DFT results

Crystal, Symmetry, Method, Remark, Mean carrier speed at the Fermi energy [10⁵ m/s]
Zr2PdAl, P4/mmm, DFT (r2SCAN), doubtful, 3.352
YbIr, Pm-3m, HSEsol, -, 3.081